Compound; Symmetry; System; Theory; Remark; Result
AlSrGe; #187; in the BaAlGe lattice; r2SCAN; -; "DOS within ~0.2 eV of EF 0.435 states/eV per atom; average electron speed at the Fermi level 5.990 10⁵ m/s"
LiK5Se3; #189; -; r2SCAN; -; volume per atom 35.3 Å^3/atom
antifluorite diiridium phosphide; -; -; PBE; -; formation energy per atom -0.38 eV atom⁻¹
ZnCoCs6Cl10; #121; -; MS2; -; largest atomic spin magnetic moment 2.437 Bohr magnetons
Ti2PbSrO6; #107; -; PBEsol; -; formation energy per atom -2.80 eV atom⁻¹
TiVHfN3; #156; -; PBE; -; DOS within ~0.2 eV of EF 0.481 states/eV per atom
dicobalt boride; #140; (001) plane strained biaxially by +2%; LDA; -; ε⊥ (normal to the (001) plane) -2.058 %
AlGa2As3; #119; -; PBE; -; bulk elastic modulus 63 GPa
Al2GaInO6; #146; -; PBEsol; -; volume per atom 9.8 Å^3/atom
GeSi9; #119; uniaxially strained by -1.6% along [100]; PBEsol; -; "lattice parameter c 27.38 angstrom; ρ_calc 2.686 g/cm^3; average nearest-neighbour interatomic distance 2.347 angstrom; shortest center-to-vertex distance in the Ge coordination polyhedron 2.374 angstrom; distance from Ge to its farthest first-shell neighbor 2.385 angstrom; mean transverse normal strain 0.345 %"
Mg3Ag2P2S; P4/mmm; -; r2SCAN; -; volume per atom 17.9 Å^3/atom
zinc indium selenide; #227; -; r2SCAN+D3(BJ); doubtful: it includes the strain energy of another functional's geometry; formation energy per atom -0.70 eV atom⁻¹